Calculated properties

- MgO (space group Fm-3m), N on O's site next to a vacancy of O, in the lowest form on its migration path: DFT-PBEsol (remark: a rival form or path lies close; not checked against measurements) P<sub>min</sub> (q = -1, E<sub>F</sub> at VBM), lowest principal value of the elastic dipole tensor P<sub>ij</sub> (P > 0 for expansion) 6.4 eV, intermediate principal value of the force dipole tensor (elastic dipole, positive for dilation of the crystal) in the -1 charge state, E<sub>F</sub> at the valence band top 7.0 eV, highest principal component of the elastic dipole tensor, P<sub>max</sub> (charge state -1, Fermi level at the valence band maximum, positive for expansion of the host) 7.2 eV
- zinc-blende ZnS (space group F-43m), Ag on Zn's site, in its lowest form at each charge: DD-r²SCAN (remark: not checked against measurements) P<sub>min</sub> (q = +1, E<sub>F</sub> at VBM), lowest principal value of the elastic dipole tensor P<sub>ij</sub> (P > 0 for expansion) 1.9 eV, intermediate principal value of the force dipole tensor (elastic dipole, positive for dilation of the crystal) in the +1 charge state, E<sub>F</sub> at the valence band top 2.7 eV, highest principal component of the elastic dipole tensor, P<sub>max</sub> (charge state +1, Fermi level at the valence band maximum, positive for expansion of the host) 7.5 eV
- alpha-alumina (space group R-3c, no. 167), Zr–Zn complex (Zr<sub>Al</sub>–Zn<sub>Al</sub>), lowest-energy configuration for each charge state: DFT-HSE06 (remark: the supercell may bias an open shell's anisotropy; not checked against measurements) P<sub>min</sub> (q = -1, E<sub>F</sub> at VBM), lowest principal value of the elastic dipole tensor P<sub>ij</sub> (P > 0 for expansion) 20.9 eV, intermediate principal value of the force dipole tensor (elastic dipole, positive for dilation of the crystal) in the -1 charge state, E<sub>F</sub> at the valence band top 31.4 eV, highest principal component of the elastic dipole tensor, P<sub>max</sub> (charge state -1, Fermi level at the valence band maximum, positive for expansion of the host) 35.4 eV
- C (space group Fd-3m), interstitial Pt, in the lowest form on its migration path: DFT-PBEsol (remark: a rival form or path lies close; the same calculation in r2SCAN missed its lab check) lowest eigenvalue of the elastic dipole tensor in charge state 0 (positive for lattice expansion) 50.9 eV, middle principal value of the elastic dipole tensor P<sub>ij</sub> at q = 0 (positive = expands the crystal) 58.8 eV, largest eigenvalue of the defect force-dipole tensor at charge 0 (positive when the defect expands the lattice) 93.4 eV
- zinc oxide, Ir atom occupying a Zn lattice site (Ir<sub>Zn</sub>), lowest-energy configuration for each charge state: DD-r²SCAN (remark: not checked against measurements) P<sub>min</sub> (q = +3, E<sub>F</sub> at VBM), lowest principal value of the elastic dipole tensor P<sub>ij</sub> (P > 0 for expansion) 11.9 eV, intermediate principal value of the force dipole tensor (elastic dipole, positive for dilation of the crystal) in the +3 charge state, E<sub>F</sub> at the valence band top 19.2 eV, highest principal component of the elastic dipole tensor, P<sub>max</sub> (charge state +3, Fermi level at the valence band maximum, positive for expansion of the host) 19.2 eV
- bixbyite yttrium oxide, Zr–Ca complex (Zr<sub>Y</sub>–Ca<sub>Y</sub>), lowest-energy configuration for each charge state: HSEsol (remark: the supercell may bias an open shell's anisotropy; not checked against measurements) P<sub>min</sub> (q = -1, E<sub>F</sub> at VBM), lowest principal value of the elastic dipole tensor P<sub>ij</sub> (P > 0 for expansion) -4.6 eV, intermediate principal value of the force dipole tensor (elastic dipole, positive for dilation of the crystal) in the -1 charge state, E<sub>F</sub> at the valence band top -3.0 eV, highest principal component of the elastic dipole tensor, P<sub>max</sub> (charge state -1, Fermi level at the valence band maximum, positive for expansion of the host) 0.0 eV
- 4H-silicon carbide (space group P6<sub>3</sub>mc, no. 186), Ti–As complex (Ti<sub>Si</sub>–As<sub>Si</sub>), lowest-energy configuration for each charge state: DD-r²SCAN (remark: not checked against measurements) lowest eigenvalue of the elastic dipole tensor in charge state 0 (positive for lattice expansion) 9.1 eV, middle principal value of the elastic dipole tensor P<sub>ij</sub> at q = 0 (positive = expands the crystal) 14.3 eV, largest eigenvalue of the defect force-dipole tensor at charge 0 (positive when the defect expands the lattice) 16.8 eV
- zinc-blende GaAs (space group F-43m), As on Ga's site next to Mg on Ga's site, in its lowest form at each charge: DFT-HSE06 P<sub>min</sub> (q = +1, E<sub>F</sub> at VBM), lowest principal value of the elastic dipole tensor P<sub>ij</sub> (P > 0 for expansion) 4.8 eV, intermediate principal value of the force dipole tensor (elastic dipole, positive for dilation of the crystal) in the +1 charge state, E<sub>F</sub> at the valence band top 5.2 eV, highest principal component of the elastic dipole tensor, P<sub>max</sub> (charge state +1, Fermi level at the valence band maximum, positive for expansion of the host) 5.2 eV
- zircon-type ZrSiO<sub>4</sub>, vacancy–P complex (Va<sub>Zr</sub>–P<sub>Si</sub>), lowest-energy configuration for each charge state: DD-r²SCAN (remark: not checked against measurements) P<sub>min</sub> (q = -3, E<sub>F</sub> at VBM), lowest principal value of the elastic dipole tensor P<sub>ij</sub> (P > 0 for expansion) 9.1 eV, intermediate principal value of the force dipole tensor (elastic dipole, positive for dilation of the crystal) in the -3 charge state, E<sub>F</sub> at the valence band top 13.1 eV, highest principal component of the elastic dipole tensor, P<sub>max</sub> (charge state -3, Fermi level at the valence band maximum, positive for expansion of the host) 14.3 eV
- wurtzite AlN (space group P63mc), Mg on Al's site next to Y on Al's site, in its lowest form at each charge: DFT-HSE06 (remark: not checked against measurements) lowest eigenvalue of the elastic dipole tensor in charge state 0 (positive for lattice expansion) 14.4 eV, middle principal value of the elastic dipole tensor P<sub>ij</sub> at q = 0 (positive = expands the crystal) 25.3 eV, largest eigenvalue of the defect force-dipole tensor at charge 0 (positive when the defect expands the lattice) 26.5 eV
- o-hafnium oxide (space group Pca2<sub>1</sub>, no. 29), Sc–N complex (Sc<sub>Hf</sub>–N<sub>O</sub>), lowest-energy configuration for each charge state: DFT-HSE06 (remark: the supercell may bias an open shell's anisotropy; not checked against measurements) P<sub>min</sub> (q = +3, E<sub>F</sub> at VBM), lowest principal value of the elastic dipole tensor P<sub>ij</sub> (P > 0 for expansion) 2.9 eV, intermediate principal value of the force dipole tensor (elastic dipole, positive for dilation of the crystal) in the +3 charge state, E<sub>F</sub> at the valence band top 10.6 eV, highest principal component of the elastic dipole tensor, P<sub>max</sub> (charge state +3, Fermi level at the valence band maximum, positive for expansion of the host) 17.4 eV
- m-zirconia, vacancy–Ga complex (Va<sub>O</sub>–Ga<sub>Zr</sub>), lowest-energy configuration for each charge state: DFT-HSE06 (remark: not checked against measurements) P<sub>min</sub> (q = -1, E<sub>F</sub> at VBM), lowest principal value of the elastic dipole tensor P<sub>ij</sub> (P > 0 for expansion) -7.3 eV, intermediate principal value of the force dipole tensor (elastic dipole, positive for dilation of the crystal) in the -1 charge state, E<sub>F</sub> at the valence band top -1.7 eV, highest principal component of the elastic dipole tensor, P<sub>max</sub> (charge state -1, Fermi level at the valence band maximum, positive for expansion of the host) 0.6 eV
- ordered Hf<sub>0.5</sub>Zr<sub>0.5</sub>O<sub>2</sub> (space group Pc, no. 7), N–La complex (N<sub>O</sub>–La<sub>Hf</sub>), alloy with ordered site occupancies, energetically preferred defect structure taken separately for each charge: DD-r²SCAN (remark: not checked against measurements) P<sub>min</sub> (q = +2, E<sub>F</sub> at VBM), lowest principal value of the elastic dipole tensor P<sub>ij</sub> (P > 0 for expansion) 16.1 eV, intermediate principal value of the force dipole tensor (elastic dipole, positive for dilation of the crystal) in the +2 charge state, E<sub>F</sub> at the valence band top 23.8 eV, highest principal component of the elastic dipole tensor, P<sub>max</sub> (charge state +2, Fermi level at the valence band maximum, positive for expansion of the host) 32.6 eV
- wurtzite GaN (space group P63mc), Be on Ga's site next to Fe on Ga's site, in its lowest form at each charge: DFT-HSE06 (remark: not checked against measurements) lowest eigenvalue of the elastic dipole tensor in charge state 0 (positive for lattice expansion) -7.1 eV, middle principal value of the elastic dipole tensor P<sub>ij</sub> at q = 0 (positive = expands the crystal) -5.6 eV, largest eigenvalue of the defect force-dipole tensor at charge 0 (positive when the defect expands the lattice) -2.2 eV
- β-gallium oxide (space group C2/m, no. 12), S–Mg complex (S<sub>O</sub>–Mg<sub>Ga</sub>), lowest-energy configuration for each charge state: DD-r²SCAN (remark: not checked against measurements) P<sub>min</sub> (q = +1, E<sub>F</sub> at VBM), lowest principal value of the elastic dipole tensor P<sub>ij</sub> (P > 0 for expansion) 6.5 eV, intermediate principal value of the force dipole tensor (elastic dipole, positive for dilation of the crystal) in the +1 charge state, E<sub>F</sub> at the valence band top 18.7 eV, highest principal component of the elastic dipole tensor, P<sub>max</sub> (charge state +1, Fermi level at the valence band maximum, positive for expansion of the host) 22.8 eV
- α-quartz silica, Na–B complex (Na<sub>i</sub>–B<sub>Si</sub>), lowest-energy configuration for each charge state: DFT-r2SCAN (remark: not checked against measurements) lowest eigenvalue of the elastic dipole tensor in charge state 0 (positive for lattice expansion) -3.7 eV, middle principal value of the elastic dipole tensor P<sub>ij</sub> at q = 0 (positive = expands the crystal) -2.0 eV, largest eigenvalue of the defect force-dipole tensor at charge 0 (positive when the defect expands the lattice) 5.3 eV